Simulation summary

[GGA-PBEsol] Ti9Pt7N2(100) (Pm-3m): surface energy = 2.11 J/m²
[r2SCAN meta-GGA] BiGaTeO6 (P312), (11-22) surface: surface energy = 0.93 J/m²
[r²SCAN+U+rVV10] beta-tin tungstate(110): surface energy = 0.41 J/m²
[r2SCAN meta-GGA] Li2PrNdTe4(10-1) (P2/m): surface energy = 0.40 J/m²
[r²SCAN+rVV10] ThMg2TlP2N(001) (P4/nmm): surface energy = 0.22 J/m²
[r²SCAN+U] Ni(BF4)F (I-4), (112) surface: surface energy = 0.36 J/m²
[r2SCAN meta-GGA] ZnAl4SiAs6(110) (I-42d): surface energy = 0.82 J/m²
[r2SCAN meta-GGA] Ti2Fe4AlSb (P4/mmm), (113) surface, no spin: surface energy = 2.76 J/m²